Relaxed structures from a DFT study of these cases:
- P on Si's site with added H near the interface of Si3N4 on Si(001)
- P on Si's site near the interface of Si3N4 on Si(001)

They can include metastable forms and reference structures, such as a clean host or a free molecule. Learned potentials proposed many of the starting structures, and made any amorphous part.

A periodic cell (H19N72PSi162, charge +1, net moment 1 μB), relaxed in r2SCAN:
254
Lattice="11.5491 0 0 0 11.5491 0 0.5542 0.4135 28.1478" pbc="T T T"
N 6.865 3.552 0.028
Si 6.565 8.964 0.031
N 11.411 5.043 0.093
N 6.567 10.652 0.124
H 0.102 6.016 0.246
N 4.039 3.958 0.464
N 4.163 0.237 0.573
Si 9.72 0.477 0.785
Si 9.926 4.579 0.969
Si 9.719 8.486 0.965
Si 2.484 3.476 1.137
Si 5.642 3.823 1.207
Si 2.555 11.534 1.232
Si 2.815 7.74 1.318
Si 5.653 11.43 1.407
Si 5.21 7.853 1.535
Si 9.969 2.394 2.201
Si 2.126 5.681 2.337
Si 9.769 6.411 2.37
Si 5.884 5.836 2.51
Si 9.629 10.227 2.475
Si 5.995 1.942 2.558
Si 2.166 9.652 2.568
Si 2.272 1.824 2.698
Si 5.717 9.691 2.925
Si 8.033 2.201 3.702
Si 0.184 6.076 3.689
Si 0.203 2.183 3.768
Si 7.876 6.082 3.771
Si 0.098 9.907 3.751
Si 3.96 5.803 3.889
Si 7.825 9.872 3.946
Si 4.156 1.966 4.037
Si 3.839 9.757 4.213
Si 0.182 4.136 5.104
Si 7.925 4.108 5.108
Si 0.166 7.95 5.124
Si 0.162 0.258 5.162
Si 7.868 0.309 5.193
Si 7.854 7.919 5.25
Si 4.05 3.955 5.295
Si 3.943 7.732 5.329
Si 4.024 0.155 5.465
Si 9.79 0.259 6.543
Si 9.824 4.099 6.507
Si 2.025 0.281 6.633
Si 6.02 4.049 6.556
Si 2.065 4.068 6.553
Si 1.996 7.867 6.618
Si 5.929 7.85 6.605
Si 9.829 7.88 6.555
Si 6.012 0.205 6.684
Si 9.795 2.193 7.908
Si 2.101 9.851 7.897
Si 9.754 9.856 7.869
Si 2.047 2.194 7.98
Si 5.974 2.164 7.977
Si 5.967 5.941 7.962
Si 2.061 5.954 7.971
Si 9.806 5.974 7.95
Si 5.968 9.766 7.972
P 11.703 10.124 9.059
Si 4.009 2.169 9.295
Si 7.902 2.164 9.317
Si 11.681 2.201 9.322
Si 7.882 5.949 9.32
Si 11.713 5.881 9.334
Si 4.013 5.956 9.294
Si 4.005 9.782 9.33
Si 7.889 9.748 9.362
H 11.701 8.873 10.091
Si 4.022 0.198 10.594
Si 7.878 0.196 10.602
Si 11.707 0.256 10.601
Si 3.998 4.071 10.693
Si 7.876 4.068 10.726
Si 4.01 7.834 10.711
Si 11.714 4.048 10.771
Si 7.878 7.809 10.751
Si 11.738 7.477 11.015
Si 5.945 0.217 11.933
Si 9.789 11.627 11.949
Si 2.105 11.711 11.941
Si 2.117 4.057 12.115
Si 5.912 4.08 12.056
Si 9.788 4.05 12.108
Si 5.918 7.823 12.111
Si 9.747 7.712 12.194
Si 2.175 7.76 12.213
Si 9.816 2.023 13.259
Si 5.88 2.118 13.321
Si 2.064 9.827 13.342
Si 5.974 9.863 13.285
Si 2.137 2.067 13.35
Si 9.802 9.729 13.365
Si 5.879 5.9 13.578
Si 2.167 5.87 13.67
Si 9.776 5.858 13.66
Si 7.857 1.989 14.526
Si 11.726 2.001 14.599
Si 4.044 10.008 14.582
Si 7.861 9.721 14.684
Si 11.705 9.761 14.732
Si 4.022 2.171 14.795
Si 7.789 5.81 14.963
Si 11.763 5.901 15.018
Si 4.045 5.893 15.164
Si 7.851 11.699 15.932
Si 4.121 8.206 15.985
Si 11.64 11.71 16.033
Si 4.015 0.264 16.138
Si 7.865 3.703 16.086
Si 11.722 3.766 16.108
Si 7.772 7.849 16.158
Si 11.839 7.962 16.264
Si 4.003 3.777 16.593
H 9.61 9.776 17.128
Si 9.682 0.664 17.295
Si 9.8 3.134 17.291
Si 9.739 8.29 17.32
Si 2.361 8.673 17.409
Si 6.032 11.682 17.402
Si 1.992 11.777 17.411
Si 5.911 8.517 17.476
Si 6.178 3.186 17.654
Si 1.814 3.294 17.743
N 6.076 10.116 18.193
N 2.109 10.238 18.267
N 6.291 1.527 18.465
N 1.629 1.629 18.488
N 2.772 7.425 18.554
N 5.661 7.357 18.741
H 6.379 6.638 18.791
N 9.813 3.987 18.871
N 6.658 4.32 18.939
N 1.346 4.519 18.939
H 11.587 7.172 18.909
H 6.8 10.08 18.922
N 4.026 5.09 19.433
Si 4.184 6.823 19.412
N 11.131 9.886 19.448
Si 9.927 11.15 19.416
Si 1.357 7.325 19.551
Si 9.82 8.711 19.624
Si 8.235 4.059 19.671
Si 11.339 4.243 19.759
Si 1.244 10.143 19.803
Si 0.785 1.361 20.061
N 8.745 10.074 20.128
N 10.671 0.867 20.235
Si 6.429 1.675 20.225
Si 5.378 4.292 20.186
Si 2.48 4.885 20.267
H 10.05 1.648 20.421
N 7.835 2.614 20.616
N 1.636 8.725 20.557
N 5.114 2.695 20.695
N 0.513 2.922 20.659
N 1.756 6.324 20.825
N 1.594 11.529 20.815
H 4.011 10.251 20.874
N 9.298 7.757 20.99
N 8.402 5.045 21.082
H 6.121 8.638 21.071
N 4.167 7.169 21.184
N 10.96 5.066 21.265
N 6.002 0.556 21.511
Si 2.589 7.721 21.537
H 6.532 5.785 21.597
Si 8.35 9.211 21.607
N 5.793 5.096 21.661
Si 9.603 6.147 21.681
N 6.625 9.211 21.747
N 3.106 4.368 21.813
N 3.995 10.392 21.886
Si 11.257 3.488 22.046
Si 8.307 3.587 21.995
Si 4.892 1.793 22.156
Si 4.299 5.699 22.212
Si 2.662 11.471 22.234
Si 5.707 10.568 22.297
N 3.178 1.573 22.364
N 9.793 2.778 22.382
H 11.604 8.775 22.495
Si 2.514 3.105 22.838
H 11.034 11.576 22.799
N 11.317 7.977 23.05
N 2.423 8.08 23.121
N 0.829 3.042 23.218
N 8.973 9.541 23.234
N 9.3 6.417 23.416
N 7.999 3.811 23.707
N 5.449 2.039 23.813
Si 9.827 8.085 23.83
N 2.107 10.84 23.811
N 10.901 11.529 23.809
N 8.23 0.946 23.854
Si 9.113 2.416 23.904
N 4.228 5.949 23.913
Si 1.112 7.432 23.934
N 6.058 10.826 24.005
N 1.365 5.789 24.083
H 4.447 7.928 24.243
Si 9.238 11.085 24.175
Si 2.677 9.249 24.322
Si 6.595 0.886 24.439
N 3.089 3.531 24.376
H 0.601 5.273 24.508
Si 8.398 5.33 24.475
Si 2.832 5.206 24.74
N 4.311 8.826 24.699
Si 11.989 2.747 24.84
Si 0.808 11.544 24.772
N 7.051 6.308 24.883
Si 5.504 5.646 25.015
N 10.282 2.514 25.076
Si 4.476 2.802 25.066
N 1.414 8.433 25.332
Si 5.564 9.776 25.289
N 1.3 1.49 25.534
N 10.106 8.4 25.556
N 5.247 4.146 25.792
N 11.951 4.091 25.9
N 8.822 10.846 25.855
N 9.12 4.894 26.009
N 11.898 10.718 26.146
N 6.584 1.015 26.185
Si 10.311 3.731 26.249
N 3.933 1.739 26.314
N 6.991 8.85 26.283
Si 11.672 9.04 26.262
Si 6.775 7.085 26.439
Si 8.83 9.233 26.351
N 2.818 5.348 26.481
N 4.76 10.584 26.529
N 5.199 6.529 26.566
Si 2.314 1.727 26.935
Si 8.011 0.4 27.025
Si 5.045 0.642 26.997
H 4.036 10.049 26.99
Si 4.446 5.075 27.064
Si 1.421 4.587 27.153
H 10.267 3.278 27.637
Si 8.589 5.1 27.674
N 7.793 6.598 27.691
Si 12.006 11.085 27.82
N 9.039 1.346 27.895
N 2.062 3.194 27.936
H 2.982 8.34 28.038
N 11.611 9.258 28.033
N 2.043 11.896 27.995
H 7.751 2.995 28.116
H 8.391 7.329 28.068
N 8.848 9.013 28.063

A periodic cell (H19N72PSi162, charge +1, net moment 1 μB), relaxed in r2SCAN:
254
Lattice="11.5491 0 0 0 11.5491 0 0.5542 0.4135 28.1478" pbc="T T T"
N 6.864 3.539 0.037
Si 6.561 8.959 0.032
N 11.407 5.033 0.093
N 6.564 10.648 0.126
H 0.099 6.005 0.25
N 4.037 3.944 0.465
N 4.16 0.234 0.574
Si 9.718 0.465 0.79
Si 9.922 4.568 0.968
Si 9.716 8.478 0.962
Si 2.48 3.466 1.137
Si 5.638 3.811 1.214
Si 2.551 11.529 1.231
Si 2.812 7.734 1.319
Si 5.649 11.424 1.409
Si 5.209 7.847 1.539
Si 9.963 2.384 2.212
Si 2.122 5.674 2.336
Si 9.765 6.402 2.369
Si 5.878 5.823 2.51
Si 9.627 10.217 2.478
Si 5.989 1.933 2.582
Si 2.162 9.646 2.57
Si 2.266 1.817 2.702
Si 5.713 9.687 2.928
Si 8.038 2.181 3.724
Si 0.18 6.067 3.688
Si 0.2 2.171 3.779
Si 7.872 6.066 3.768
Si 0.094 9.899 3.754
Si 3.955 5.787 3.887
Si 7.822 9.863 3.947
Si 4.138 1.947 4.058
Si 3.834 9.748 4.215
Si 0.178 4.133 5.112
Si 7.929 4.101 5.12
Si 0.16 7.942 5.125
Si 0.16 0.246 5.175
Si 7.882 0.285 5.219
Si 7.846 7.904 5.239
Si 4.034 3.947 5.306
Si 3.944 7.717 5.321
Si 4.004 0.132 5.489
Si 9.832 4.089 6.526
Si 9.813 7.865 6.542
Si 9.808 0.223 6.582
Si 6.016 4.037 6.552
Si 2.05 4.062 6.574
Si 5.926 7.842 6.597
Si 2.001 7.856 6.605
Si 2.003 0.246 6.67
Si 6.007 0.193 6.684
Si 9.804 2.179 7.919
Si 5.962 5.93 7.949
Si 2.062 9.805 7.931
Si 9.789 9.801 7.905
Si 2.035 2.182 7.989
Si 5.971 2.155 7.974
Si 2.033 5.971 7.988
Si 9.818 5.985 7.963
Si 5.966 9.758 7.965
P 11.702 9.807 9.228
Si 4.007 2.159 9.291
Si 7.9 2.155 9.313
Si 11.68 2.18 9.342
Si 7.874 5.944 9.308
Si 4.01 5.953 9.279
Si 4.005 9.773 9.315
Si 11.702 6.036 9.387
Si 7.885 9.74 9.35
Si 4.017 0.188 10.588
Si 7.876 0.189 10.598
Si 11.702 0.161 10.593
Si 3.993 4.069 10.679
Si 7.873 4.064 10.715
Si 11.71 4.111 10.748
Si 4.031 7.83 10.694
Si 7.846 7.806 10.737
Si 11.725 8.088 10.902
H 11.729 9.424 11.733
Si 5.942 0.214 11.925
Si 9.783 11.616 11.95
Si 2.102 11.699 11.936
Si 5.909 4.08 12.043
Si 9.791 4.046 12.091
Si 2.107 4.058 12.094
Si 9.717 7.744 12.144
Si 5.912 7.826 12.113
Si 2.198 7.789 12.161
Si 9.816 2.023 13.245
Si 2.13 2.068 13.329
Si 5.877 2.118 13.309
Si 2.095 9.825 13.341
Si 5.971 9.866 13.287
Si 9.763 9.726 13.37
Si 2.151 5.888 13.614
Si 5.876 5.902 13.563
Si 9.791 5.876 13.603
Si 7.856 1.996 14.514
Si 11.726 2 14.588
Si 4.05 10.022 14.593
Si 7.845 9.727 14.698
Si 11.704 9.749 14.698
Si 4.015 2.175 14.779
Si 7.799 5.828 14.931
Si 11.763 5.91 14.987
Si 4.031 5.909 15.13
Si 7.841 11.711 15.928
Si 4.124 8.209 15.98
Si 11.636 11.7 16.01
Si 4.014 0.278 16.137
Si 7.871 3.717 16.068
Si 11.718 3.774 16.088
Si 7.766 7.849 16.157
Si 11.837 7.965 16.245
Si 3.994 3.787 16.57
H 9.608 9.775 17.122
Si 9.682 0.665 17.282
Si 9.8 3.139 17.279
Si 9.739 8.288 17.311
Si 2.359 8.671 17.399
Si 6.027 11.694 17.399
Si 1.985 11.776 17.399
Si 5.907 8.518 17.476
Si 6.177 3.199 17.643
Si 1.807 3.298 17.731
N 6.074 10.123 18.183
N 2.105 10.237 18.257
N 6.286 1.54 18.459
N 1.616 1.629 18.474
N 2.77 7.426 18.549
H 6.385 6.659 18.816
N 5.658 7.367 18.75
N 9.811 3.988 18.863
N 6.656 4.325 18.934
N 1.342 4.518 18.932
H 11.585 7.174 18.9
H 6.794 10.088 18.916
N 4.022 5.091 19.429
Si 4.179 6.825 19.411
N 11.129 9.886 19.441
Si 9.925 11.15 19.406
Si 1.354 7.325 19.544
Si 9.819 8.71 19.616
Si 8.232 4.061 19.665
Si 11.336 4.243 19.753
Si 1.242 10.142 19.795
Si 0.78 1.361 20.051
N 8.744 10.073 20.12
N 10.666 0.867 20.226
Si 6.425 1.68 20.22
Si 5.376 4.295 20.182
Si 2.476 4.884 20.262
H 10.045 1.647 20.413
N 7.833 2.615 20.61
N 1.633 8.726 20.551
N 5.112 2.699 20.694
N 0.511 2.921 20.653
N 1.75 6.324 20.818
N 1.592 11.53 20.806
H 4.007 10.245 20.872
N 9.298 7.757 20.985
N 8.399 5.045 21.077
H 6.124 8.649 21.052
N 4.16 7.167 21.184
N 10.957 5.064 21.261
N 5.999 0.557 21.506
Si 2.582 7.719 21.532
H 6.525 5.791 21.595
Si 8.349 9.212 21.601
N 5.789 5.098 21.658
Si 9.601 6.147 21.677
N 6.624 9.213 21.739
N 3.1 4.368 21.81
N 3.993 10.392 21.883
Si 11.255 3.485 22.04
Si 8.305 3.587 21.989
Si 4.89 1.793 22.152
Si 4.293 5.698 22.209
Si 2.658 11.47 22.228
Si 5.705 10.568 22.291
N 3.175 1.572 22.36
N 9.79 2.776 22.377
H 11.6 8.77 22.491
Si 2.51 3.103 22.834
H 11.031 11.568 22.797
N 11.312 7.972 23.047
N 2.417 8.077 23.117
N 0.826 3.039 23.214
N 8.969 9.538 23.23
N 9.294 6.414 23.413
N 7.995 3.808 23.702
N 5.446 2.034 23.811
Si 9.822 8.082 23.827
N 2.103 10.838 23.806
N 10.897 11.524 23.807
N 8.226 0.943 23.852
Si 9.109 2.413 23.899
N 4.224 5.945 23.913
Si 1.108 7.428 23.932
N 6.055 10.823 24.002
N 1.361 5.785 24.084
H 4.442 7.924 24.243
Si 9.233 11.081 24.173
Si 2.673 9.246 24.317
Si 6.592 0.882 24.438
N 3.085 3.527 24.373
H 0.597 5.27 24.511
Si 8.393 5.326 24.472
Si 2.829 5.202 24.74
N 4.305 8.823 24.697
Si 11.986 2.744 24.837
Si 0.804 11.54 24.769
N 7.046 6.304 24.883
Si 5.499 5.641 25.015
N 10.278 2.511 25.071
Si 4.472 2.797 25.064
N 1.409 8.431 25.328
Si 5.56 9.773 25.286
N 1.296 1.487 25.531
N 10.101 8.396 25.553
N 5.244 4.14 25.791
N 11.947 4.085 25.9
N 8.818 10.841 25.854
N 9.113 4.887 26.009
N 11.895 10.714 26.144
N 6.582 1.01 26.184
Si 10.306 3.725 26.245
N 3.93 1.734 26.312
N 6.987 8.844 26.283
Si 11.667 9.036 26.259
Si 8.825 9.228 26.349
Si 6.771 7.079 26.44
N 2.816 5.339 26.482
N 4.758 10.58 26.528
N 5.195 6.522 26.568
Si 2.31 1.721 26.933
Si 5.042 0.638 26.996
H 4.03 10.046 26.985
Si 8.008 11.944 27.025
Si 4.444 5.066 27.065
Si 1.418 4.579 27.153
H 10.26 3.269 27.634
Si 8.583 5.09 27.674
N 7.789 6.589 27.692
Si 12.004 11.078 27.819
N 9.038 1.336 27.898
N 2.058 3.186 27.936
H 2.982 8.333 28.038
N 11.607 9.251 28.029
N 2.041 11.889 27.993
H 7.754 2.983 28.126
H 8.387 7.318 28.07
N 8.844 9.007 28.062

A periodic cell (H19N72PSi162, charge +2), relaxed in r2SCAN:
254
Lattice="11.5491 0 0 0 11.5491 0 0.5542 0.4135 28.1478" pbc="T T T"
N 6.87 3.515 0.038
Si 6.565 8.943 0.024
N 11.41 5.018 0.101
N 6.568 10.631 0.124
H 0.089 5.995 0.242
N 4.042 3.921 0.465
N 4.161 0.219 0.572
Si 9.72 0.457 0.78
Si 9.921 4.551 0.965
Si 9.718 8.467 0.958
Si 2.484 3.443 1.134
Si 5.642 3.782 1.209
Si 2.553 11.508 1.224
Si 2.815 7.708 1.31
Si 5.649 11.403 1.402
Si 5.211 7.828 1.532
Si 9.964 2.363 2.203
Si 2.125 5.646 2.322
Si 9.766 6.386 2.361
Si 5.882 5.799 2.491
Si 9.628 10.206 2.471
Si 5.992 1.896 2.579
Si 2.163 9.621 2.558
Si 2.268 1.79 2.697
Si 5.712 9.669 2.923
Si 8.041 2.146 3.718
Si 0.181 6.035 3.672
Si 0.096 9.87 3.741
Si 0.199 2.141 3.768
Si 7.87 6.036 3.75
Si 3.962 5.753 3.868
Si 7.824 9.839 3.939
Si 4.138 1.909 4.054
Si 3.832 9.722 4.207
Si 0.178 4.097 5.091
Si 7.919 4.068 5.097
Si 0.165 7.908 5.101
Si 0.162 0.212 5.163
Si 7.889 0.251 5.227
Si 7.834 7.875 5.217
Si 4.048 3.912 5.285
Si 3.962 7.684 5.292
Si 3.994 0.097 5.501
Si 2.06 4.014 6.537
Si 6.016 4.028 6.545
Si 9.82 4.041 6.488
Si 9.806 7.801 6.502
Si 9.83 0.177 6.592
Si 2.017 7.794 6.564
Si 5.927 7.83 6.593
Si 1.979 0.203 6.684
Si 6.006 0.183 6.683
Si 9.784 2.149 7.909
Si 2.072 5.907 7.94
Si 5.965 5.924 7.947
Si 9.791 5.921 7.919
Si 2.106 9.724 7.907
Si 9.753 9.715 7.882
Si 5.971 2.15 7.967
Si 2.054 2.153 7.984
Si 5.967 9.754 7.961
P 11.71 9.44 9.142
Si 4.013 2.172 9.293
Si 7.894 2.163 9.312
Si 11.676 2.259 9.308
Si 7.878 5.942 9.305
Si 11.711 5.907 9.282
Si 4.012 5.954 9.279
Si 4.014 9.77 9.328
Si 7.879 9.727 9.36
H 11.701 10.672 9.946
Si 4.016 0.206 10.581
Si 7.869 0.197 10.585
Si 4.003 4.08 10.684
Si 7.871 4.072 10.716
Si 11.726 7.74 10.746
Si 4.023 7.837 10.697
Si 7.854 7.805 10.738
Si 11.719 4.117 10.782
Si 11.693 0.627 10.941
Si 5.94 0.223 11.926
Si 2.163 0.249 12.026
Si 9.719 11.679 12.019
Si 2.127 4.109 12.11
Si 5.912 4.094 12.05
Si 9.783 4.097 12.094
Si 5.913 7.829 12.113
Si 9.775 7.805 12.097
Si 2.134 7.859 12.114
Si 5.883 2.134 13.311
Si 9.819 2.105 13.297
Si 2.058 9.867 13.348
Si 5.973 9.873 13.279
Si 2.167 2.161 13.408
Si 9.803 9.754 13.381
Si 5.878 5.917 13.57
Si 9.809 5.938 13.6
Si 2.138 5.958 13.613
Si 7.843 2.023 14.541
Si 11.738 2.035 14.62
Si 4.046 10.03 14.577
Si 7.854 9.739 14.686
Si 11.707 9.786 14.74
Si 4.056 2.213 14.825
Si 7.811 5.86 14.923
Si 11.763 5.939 14.998
Si 4.03 5.945 15.13
Si 7.857 11.722 15.929
Si 4.123 8.235 15.985
Si 11.64 11.735 16.04
Si 4.016 0.285 16.135
Si 7.879 3.755 16.078
Si 11.725 3.807 16.112
Si 7.775 7.872 16.157
Si 11.842 7.985 16.264
Si 4.005 3.828 16.6
H 9.614 9.794 17.118
Si 9.682 0.687 17.3
Si 9.804 3.163 17.292
Si 9.742 8.309 17.32
Si 2.364 8.688 17.411
Si 6.035 11.706 17.395
Si 1.997 11.794 17.413
Si 5.912 8.537 17.477
Si 6.184 3.224 17.654
Si 1.817 3.316 17.747
N 6.086 10.139 18.184
N 2.11 10.253 18.262
N 6.29 1.558 18.449
N 1.634 1.647 18.482
N 2.773 7.434 18.547
N 5.656 7.376 18.735
H 6.391 6.677 18.817
N 9.815 4.006 18.87
N 6.663 4.341 18.943
N 1.346 4.533 18.94
H 11.589 7.18 18.901
H 6.805 10.103 18.919
N 4.027 5.098 19.43
Si 4.183 6.833 19.412
N 11.132 9.893 19.438
Si 9.928 11.157 19.42
Si 1.358 7.331 19.548
Si 9.822 8.718 19.627
Si 8.238 4.072 19.676
Si 11.341 4.254 19.764
Si 1.245 10.152 19.802
Si 0.789 1.371 20.06
N 8.749 10.08 20.13
N 10.675 0.879 20.224
Si 6.431 1.686 20.221
Si 5.38 4.303 20.192
Si 2.482 4.893 20.27
H 10.053 1.655 20.426
N 1.638 8.733 20.55
N 7.839 2.619 20.608
N 5.117 2.704 20.694
N 0.517 2.931 20.657
N 1.756 6.333 20.822
N 1.596 11.538 20.81
H 4.012 10.256 20.868
N 9.299 7.759 20.986
N 8.404 5.048 21.088
H 6.123 8.64 21.062
N 4.167 7.174 21.183
N 10.962 5.07 21.27
N 6.003 0.558 21.5
Si 2.59 7.729 21.533
H 6.532 5.794 21.608
Si 8.35 9.211 21.609
N 5.792 5.105 21.665
Si 9.606 6.15 21.686
N 6.625 9.213 21.739
N 3.106 4.373 21.813
N 3.996 10.393 21.881
Si 11.259 3.488 22.048
Si 8.31 3.586 21.995
Si 4.895 1.793 22.152
Si 4.297 5.705 22.217
Si 2.664 11.472 22.234
Si 5.707 10.568 22.291
N 3.181 1.575 22.358
N 9.795 2.772 22.378
H 11.602 8.771 22.5
Si 2.515 3.105 22.836
H 11.033 11.565 22.797
N 11.315 7.967 23.046
N 2.42 8.077 23.118
N 0.831 3.037 23.215
N 8.972 9.533 23.235
N 9.298 6.412 23.419
N 8 3.802 23.706
N 5.45 2.03 23.811
Si 9.827 8.077 23.831
N 2.107 10.835 23.807
N 10.9 11.519 23.807
N 8.23 0.937 23.854
Si 9.114 2.407 23.901
N 4.226 5.944 23.92
Si 1.113 7.425 23.932
N 6.059 10.819 24
N 1.366 5.782 24.087
H 4.443 7.915 24.247
Si 9.237 11.076 24.175
Si 2.678 9.244 24.32
Si 6.596 0.877 24.438
N 3.09 3.524 24.376
H 0.6 5.268 24.51
Si 8.397 5.321 24.476
Si 2.831 5.198 24.746
N 4.31 8.817 24.695
Si 11.991 2.738 24.837
Si 0.806 11.534 24.77
N 7.05 6.296 24.888
Si 5.503 5.634 25.019
N 10.284 2.504 25.072
Si 4.476 2.791 25.064
N 1.415 8.426 25.329
Si 5.565 9.766 25.283
N 1.298 1.479 25.532
N 10.107 8.387 25.556
N 5.249 4.131 25.793
N 11.952 4.08 25.9
N 8.821 10.832 25.855
N 9.116 4.878 26.013
N 11.893 10.706 26.143
N 6.584 1.002 26.185
Si 10.312 3.718 26.246
N 3.932 1.726 26.312
N 6.992 8.833 26.286
Si 11.672 9.027 26.258
Si 8.831 9.219 26.349
Si 6.775 7.067 26.445
N 2.82 5.329 26.489
N 4.763 10.57 26.527
N 5.199 6.512 26.575
Si 2.312 1.71 26.931
Si 5.043 0.629 26.992
H 4.035 10.036 26.981
Si 8.008 11.933 27.023
Si 4.449 5.053 27.068
Si 1.421 4.568 27.156
H 10.272 3.26 27.635
Si 8.582 5.075 27.676
N 7.788 6.574 27.701
Si 12.006 11.067 27.816
N 9.034 1.329 27.899
N 2.058 3.171 27.939
H 2.984 8.308 28.031
N 11.612 9.241 28.03
N 2.042 11.876 27.991
H 7.766 2.961 28.122
H 8.395 7.301 28.069
N 8.848 8.993 28.062
